[DFT-r2SCAN] ScMg2CBi (P4/mmm): average imaginary part of the interband relative permittivity (800–2500 nm) = 9.0
[DFT-r2SCAN] CoPd3Pt4 (#139): average imaginary part of the interband relative permittivity (800–2500 nm) = 63
[DFT-r2SCAN] Nb3Ir2Pd (#123): average imaginary part of the interband relative permittivity (800–2500 nm) = 35
[r2SCAN+rVV10] CaLa2YSb4 (#10): average imaginary part of the interband relative permittivity (800–2500 nm) = 14
[DFT-r2SCAN] ZrPd5Zn (P4/mmm): average imaginary part of the interband relative permittivity (800–2500 nm) = 15
[DFT-r2SCAN] CuPdSe (#12): average imaginary part of the interband relative permittivity (800–2500 nm) = 24
[DFT-r2SCAN] rock-salt zirconium mononitride: average imaginary part of the interband relative permittivity (800–2500 nm) = 0.49
[DFT-r2SCAN] AgAu14Bi (#123): average imaginary part of the interband relative permittivity (800–2500 nm) = 51
[DFT-r2SCAN] Y4GeAs2Se (#10): average imaginary part of the interband relative permittivity (800–2500 nm) = 13
[DFT-r2SCAN] HfZrAg4 (#123): average imaginary part of the interband relative permittivity (800–2500 nm) = 28
[DFT-r2SCAN] Pd3Pt2Cu6 (#166): average imaginary part of the interband relative permittivity (800–2500 nm) = 40
[DFT-r2SCAN] Pt4GaSn (P4/mmm): average imaginary part of the interband relative permittivity (800–2500 nm) = 14
[DFT-r2SCAN] ScTi2Ru (Immm): average imaginary part of the interband relative permittivity (800–2500 nm) = 29
[DFT-r2SCAN] TaCoNiRh (Pmmm): average imaginary part of the interband relative permittivity (800–2500 nm) = 25
[DFT-r2SCAN] MgPd6Sb2 (#12): average imaginary part of the interband relative permittivity (800–2500 nm) = 35
[DFT-r2SCAN] LaIrGe2 (#63): average imaginary part of the interband relative permittivity (800–2500 nm) = 24
[DFT-r2SCAN] ZrTi4N6 (#63): average imaginary part of the interband relative permittivity (800–2500 nm) = 15
[DFT-r2SCAN] Y2ZnIn3 (#69): average imaginary part of the interband relative permittivity (800–2500 nm) = 23
[DFT-r2SCAN] Zr2Ni2Bi (P4/mbm): average imaginary part of the interband relative permittivity (800–2500 nm) = 40
[DFT-r2SCAN] BaAu4Zn2 (#139): average imaginary part of the interband relative permittivity (800–2500 nm) = 32
[r2SCAN+rVV10] Pr4CuBr5 (#12): average imaginary part of the interband relative permittivity (800–2500 nm) = 11
[DFT-r2SCAN] Sc2CoNi (P4/mmm): average imaginary part of the interband relative permittivity (800–2500 nm) = 14
[DFT-r2SCAN] Ba5In3Ga2Sn (#187): average imaginary part of the interband relative permittivity (800–2500 nm) = 23
[DFT-r2SCAN] ScHf3Zn4 (#47): average imaginary part of the interband relative permittivity (800–2500 nm) = 24
[DFT-r2SCAN] Sc4RuZn3 (#123): average imaginary part of the interband relative permittivity (800–2500 nm) = 12
[DFT-r2SCAN] TaRu2Pt (#123): average imaginary part of the interband relative permittivity (800–2500 nm) = 34
[DFT-r2SCAN] Sc2PtAuGa4 (#38): average imaginary part of the interband relative permittivity (800–2500 nm) = 29
[DFT-r2SCAN] Mg2MoRu (#99): average imaginary part of the interband relative permittivity (800–2500 nm) = 27
[DFT-r2SCAN] CaAu8Al2 (#12): average imaginary part of the interband relative permittivity (800–2500 nm) = 49
[DFT-r2SCAN] PtZn2In (#194): average imaginary part of the interband relative permittivity (800–2500 nm) = 18
[DFT-r2SCAN] TiWGe (#62): average imaginary part of the interband relative permittivity (800–2500 nm) = 36
[DFT-r2SCAN] Hf4SnSiC2 (#187): average imaginary part of the interband relative permittivity (800–2500 nm) = 26